{"formula": "CdZnO2", "sg": "P3m1, no. 156", "case": "Ag_Cd (site 2 of 2), 1 in every 8 substituted", "xc": "PBEsol", "substitutional energy [eV]": 2.7}
{"formula": "Ge3Sc2Se3Te3", "sg": "P-1, no. 2", "case": "As_Se (6-fold site), 1 in every 9 substituted", "xc": "PBE", "remark": "doubtful: it includes the strain energy of another functional's geometry", "substitutional energy [eV]": 0.7}
{"formula": "FeNiAs4", "sg": "R-3m, no. 166", "case": "Ge_As (4-fold site), 1 in every 16 substituted", "xc": "MS2", "remark": "doubtful: it includes the strain energy of another functional's geometry", "substitutional energy [eV]": -0.1}
{"formula": "ZrTiTaN3", "sg": "P3m1, no. 156", "case": "Hf_Ta, 1 in every 4 substituted", "xc": "MACE-MPA-0 (machine-learned potential)", "substitutional energy [eV]": -1.6}